Computed values

Task: estimate the r2SCAN+rVV10 result for BiSe2 (bismuth diselenide) (C2/m).
Answer: area-weighted mean surface energy from the Wulff construction 0.38 J/m2, area fraction of the dominant facet family in the Wulff shape 36 %, ECS flatness 1.5, equilibrium crystal shape (ECS) elongation 1.2, equilibrium crystal shape (ECS) sphericity Ψ 0.87 and 5 nm particle formation energy -0.259 eV/atom